{"formula": "Ag", "sg": "Fm-3m", "case": "Ga migration by the vacancy mechanism, fcc, on Ag's site, paired with a vacancy of Ag", "xc": "r2SCAN", "migration barrier (in all three dimensions) [eV]": 0.50, "top of the highest hop in which the guest moves [eV]": 0.32, "activation energy of diffusion [eV]": 1.26, "vacancy formation energy [eV]": 0.86, "solute-vacancy binding energy (positive if they attract) [eV]": 0.10, "measured": "Ag (phase not stated): activation energy of diffusion 162.9 kJ/mol (polycrystal, for Ga, 873 to 1213 K, X-ray)"}